According to optPBE-vdW, Cl substituting for O in K2Pb2O3 (space group I2_13, no. 199) (1-in-12 replacement) (remark: doubtful: it includes the strain energy of another functional's geometry) has a substitution energy E_sub of 1.25 eV.
At the r2SCAN+SOC level, In substituting for Sn in SnGe3 (space group I-42d, no. 122) (1-in-8 replacement) (remark: doubtful: it includes the strain energy of another functional's geometry) shows a substitution energy E_sub of 0.25 eV.
According to DFT (PBEsol), Na substituting for Ca in Sr3CaF8 (space group I4/mmm, no. 139) (1-in-4 replacement) has a substitution energy E_sub of 7.05 eV.
At the r2SCAN+rVV10 level, Se substituting for O in Rb2IrO2F4 (space group C2/m, no. 12) (1-in-8 replacement) (remark: doubtful: it includes the strain energy of another functional's geometry) shows a substitution energy E_sub of 2.59 eV.
According to r2SCAN meta-GGA, C substituting for B in Sr2Pt6BSb (space group R-3m, no. 166) (1-in-4 replacement) has a substitution energy E_sub of 1.91 eV.
At the SevenNet-l3i5 (machine-learned potential) level, Pd substituting for Pt in Ir3Pt (space group P4/mmm, no. 123) (1-in-8 replacement) shows a substitution energy E_sub of 0.08 eV.
According to DFT (PBEsol), Cs substituting for K (site 1 of 2) in RbK2BiI6 (space group R3) (1 in 8) has a substitution energy E_sub of -0.15 eV.
According to MACE-MPA-0+D3(BJ) (machine-learned potential), S substituting for O in K2H6PbO6 (space group R-3, no. 148) (1-in-24 replacement) has a substitution energy E_sub of 2.55 eV.